DFT results

SrGaScS4 (space group P4/nbm) by r2SCAN0 -> calculated band gap 4.75 eV
B19 NbPt, -1.6% [001] uniaxial strain by PBEsol -> lowest optical phonon at the zone centre (negative if imaginary) 84.43 cm⁻¹